Simulation summary

Crystal & Symmetry & System & Theory & Remark & Result \\
\hline
MgCdZnSe3 & P3m1 & (11-20) surface, 6.2 Å film & GGA-PBEsol & - & E_vac − E_VBM 5.74 eV \\
LiCdPSe4 & I-4 & - & HSE06 & - & calculated E_g 2.89 eV \\
NiAu & - & (001) film, about 14 Å thick, with Pd for the outermost Au & PBEsol+SOC & - & net magnetic moment μ 0.38 μ_B/atom \\
YScZnIn & F-43m, #216 & (110) surface plane, 10.0-Å-thick slab & GGA-PBEsol & - & γ_surf 1.19 J/m2 \\
Fe2Pd3Ni & - & slab cut parallel to the (100) plane, thickness ≈ 12 Å, indexed as {112} in the underlying tetragonal cell, Co substituted for the outermost Fe & HSE06 & - & calculated E_g 0.00 eV \\
ScZrPSe & R3m & (11-20) surface, 9.2 Å film & r²SCAN & - & workfunction 3.44 eV \\
CdGaAsSe & R3m, #160 & - & GGA-PBEsol & - & V/N 25.2 Å^3/atom \\
Sc2TiRh3 & P4/mmm, #123 & (110) surface plane, 8.8-Å-thick slab & GGA-PBEsol & - & γ_surf 1.77 J/m2 \\
B20 CoSi & - & Cd on the Si site (CdSi), 1/16 substitution & GGA-PBEsol & doubtful: the moment doesn't fit the electron count, so bands are partly filled on this k-mesh & total magnetic moment per cell 0.586 μ_B; maximum local spin moment 0.063 μ_B \\
LaAuZn2In & I-4m2 & (100) surface, 6.5 Å film & AM05 & - & calculated E_g 0.00 eV \\
Cd3Hg2STe4 & P1, #1 & (010) surface plane, 6.7-Å-thick slab & vdW-DF2 & doubtful: it includes the strain energy of another functional's geometry & γ_surf 0.24 J/m2 \\
BSe & - & free-standing 2D crystal & LDA & - & E_vac − E_VBM 5.90 eV \\
Cr3Rh5 & Amm2 & - & r²SCAN & doubtful & formation enthalpy -0.06 eV per atom \\
BaCuO2 & P4/mmm, #123 & neutral Ba vacancy (VBa), 32 atoms/cell & HSE06 & - & near-Fermi-level density of states (DOS, window half-width ≈ 0.4 eV) 0.208 states/eV per atom \\
ordered Mg0.4Zn0.6Se & I-4m2, #119 & (100) surface plane, 6.1-Å-thick slab & HISS & - & conduction band minimum below the vacuum level 3.29 eV \\
Hf6PtBi & Pm-3, #200 & neutral Pt vacancy (VPt), 32 atoms/cell & rev-vdW-DF2 & - & near-Fermi-level density of states (DOS, window half-width ≈ 0.4 eV) 0.926 states/eV per atom \\